Calculated properties

formula & space group & system & method & density of states within about 0.4 eV of the Fermi level [states/eV per atom] \\
\hline
D019 Mg$_{0.25}$Cd$_{0.75}$ & - & Ag incorporated on the Cd sublattice, 1 out of 18 & DFT (PBEsol) & 0.278 \\
ScTi$_3$N$_4$ & No. 166 & Nb incorporated on the Ti sublattice (site 1 of 2), doped with 16.7% niobium & r2SCAN+D3(BJ)-ATM & 0.347 \\